First-principles data

At the DFT (r2SCAN) level, an O atom (bonded to 1 In, 1 Ga and 2 Zn; 3.50 Å from the defect) at an O vacancy (charge +2; the missing O was bonded to 2 In, 1 Ga and 1 Zn; nearest metals Ga at 2.1 Å, In at 2.4 Å, Zn at 2.6 Å, In at 2.8 Å and Zn at 3.2 Å) in InGaZnO₄ (amorphous) (remark: such values missed their lab check; a learned potential made the glass; includes a lasting rearrangement of the glass) shows a ¹⁷O quadrupolar coupling constant C_Q of 3.10 MHz and an EFG asymmetry parameter η of 0.86.